Compound; Symmetry; Case; Theory; Result
AlAsO4 (aluminum orthoarsenate); P-1; -; r2SCAN; net spin moment 0.00 μ_B/atom
UOs2SiC; Cmcm; -; r2SCAN; average volume per atom 15.3 Å^3/atom
Ba6In2Al10O23(O2); C2; -; r2SCAN; average volume per atom 15.2 Å^3/atom
AgNiO2 (silver nickel oxide); P1; -; r²SCAN, with faces that a learned potential relaxed and DFT didn't; nanoparticle formation energy ΔE_f at a size of 5 nm, using slab models relaxed only with a machine-learned interatomic potential -0.642 eV atom⁻¹
Sc2TiO5; P21/c; -; r2SCAN; bulk modulus B_0 168 GPa
CaHgSe2; Pnnm; -; HSE06; calculated band gap 2.77 eV
Li4NiSn4O12; C2/m; -; HSE06; calculated band gap 2.89 eV
SrCu2MnN2; P4/nmm; -; r2SCAN; "D_calc 6.01 g/cm³; E_hull (compound itself excluded from the hull) 168 meV/atom; cohesive energy (E_coh) 4.12 eV atom⁻¹; Fermi-level density of states 0.30 per eV per atom"
NiPtSi; P4/nmm; (001) facet, sites: 1; RPA, on RPBE's structures; H adsorption energy (RPA) -0.23 eV
Sb4Te3; R-3m; -; r²SCAN+rVV10; average volume per atom 32.2 Å^3/atom
NaBe4NbO7; P63mc; -; r2SCAN; net spin moment 0.00 μ_B/atom
LiTi5N6; C2/m; -; r2SCAN; net spin moment 0.00 μ_B/atom
MoSb2O8; P-1; -; r2SCAN; net spin moment 0.00 μ_B/atom
KSr2NF2; P-3m1; -; r2SCAN; formation energy from the elements -2.36 eV atom⁻¹
MnHfVO8; P-1; -; r²SCAN+rVV10; calculated direct gap E_g^dir 1.92 eV
SiOS; C2; -; r²SCAN+rVV10; formation energy from the elements -1.83 eV atom⁻¹
CsLa2AgSe4; Cmcm; -; r²SCAN+rVV10; average volume per atom 31.1 Å^3/atom
Mo2AlC MAX phase; P63/mmc; -; r2SCAN; "shear modulus G 129 GPa; E-modulus 322 GPa"
Eu3GaO; P21/m; (100) facet; r2SCAN; surface energy σ 0.64 J m-2
ZnBeSi2N4; Pc; -; HSEsol; net spin moment 0.00 μ_B/atom
Ti6TaPd9; P4mm; -; r2SCAN; formation energy from the elements -0.56 eV atom⁻¹
CaMg9Si10As20; I-4; -; the study of doping limits (r²SCAN, against HSE06's band edges); "p-type doping limit above the VBM 0.67 eV; n-type doping limit below the conduction band minimum 0.61 eV; lower of the n-type and p-type doping limits 0.61 eV"
Ag25Bi3O18; P-3; -; HSE06; "calculated direct gap E_g^dir 1.17 eV; calculated E_gap with SO coupling 1.09 eV"
LiGaVO4; Imma; -; r2SCAN; calculated direct gap E_g^dir 0.62 eV